{"formula": "trigonal AlBNP", "sg": "P3m1", "case": "(112̄0) slab, thickness t = 11.1 Å", "xc": "DFT-PBE", "surface energy [J/m²]": 1.22}
{"formula": "rutile iridium oxide", "case": "(001) slab, thickness t = 6.4 Å", "xc": "DFT-PBE", "surface energy [J/m²]": 2.21}
{"formula": "LiSbO3", "sg": "R-3", "case": "(11-20) surface, 7.8 Å film", "xc": "r²SCAN+D3(BJ)", "surface energy [J/m²]": 1.65}
{"formula": "HfTiO4", "sg": "P21/m", "case": "(010) surface, 7.3 Å film", "xc": "DFT-PBEsol", "remark": "doubtful: it includes the strain energy of another functional's geometry", "surface energy [J/m²]": 0.66}
{"formula": "trigonal TaSiC₂", "sg": "P3m1", "case": "(112̄0) slab, thickness t = 8.0 Å", "xc": "DFT-PBE", "surface energy [J/m²]": 1.82}
{"formula": "corundum-type indium oxide", "case": "(0001) slab, thickness t = 4.8 Å", "xc": "DFT-PBEsol", "surface energy [J/m²]": 1.25}
{"formula": "tetragonal TiNiSi", "sg": "P4/nmm", "case": "(100) slab, thickness t = 9.0 Å", "xc": "DFT-PBE", "surface energy [J/m²]": 2.39}
{"formula": "orthorhombic W₃GeSi₅", "sg": "Fmm2", "case": "(010) slab, thickness t = 20.7 Å", "xc": "PET-OMat-S (machine-learned potential)", "surface energy [J/m²]": 2.02}
{"formula": "bcc iron", "case": "(111) slab, thickness t = 8.1 Å", "xc": "revPBE", "remark": "doubtful: it includes the strain energy of another functional's geometry", "surface energy [J/m²]": 2.58, "expt.": "Fe (Im-3m): mean surface energy 2 J/m² (rounded value)"}
{"formula": "NiAl4", "sg": "I4/m", "case": "(110) surface, 13.0 Å film", "xc": "MACE-MPA-0 (machine-learned potential)", "surface energy [J/m²]": 0.48}
{"formula": "tetragonal ordered Sn₀.₅Si₀.₅C", "sg": "I4̄2d", "case": "(110) slab, thickness t = 10.1 Å", "xc": "PET-OMat-S (machine-learned potential)", "surface energy [J/m²]": 2.23}
{"formula": "HfWO4", "sg": "P4/mmm", "case": "(101) surface, 11.6 Å film", "xc": "PET-OMat-S (machine-learned potential)", "surface energy [J/m²]": 1.06}